Computed values

compound  space group  functional  result
Sn2SSe  P4/mmm  r2SCAN  volume 26.0 Å³/atom
InAlS3  R-3  PET-OMAD-S (machine-learned potential)  shear modulus (Hill average) 35.93 GPa; Young's modulus (Hill average) 94.82 GPa; elastic constant C11 149.2 GPa; elastic constant C12 68.28 GPa; elastic constant C13 54.24 GPa; elastic constant C33 138.6 GPa